DFT results

Within DFT-PBEsol, monoclinic Mn3Cd3O8 (C2/m) (under uniaxial strain of -0.75% in the [010] direction) is found to have a maximum first-shell bond length around oxygen of 2.272 Å and a strain averaged over the two transverse directions of 0.188 %.